Crystal, Space group, Case, Method, Remark, Result
cubic ZrPtSi (zirconium platinum silicide), "F-43m, No. 216", -, LDA, doubtful: it includes the strain energy of another functional's geometry, heat of formation -1.06 eV per atom
Sc2OSSe, P63mc, "(11-20) surface, 7.1 Å film", GGA-PBEsol, -, specific surface energy 0.67 J/m^2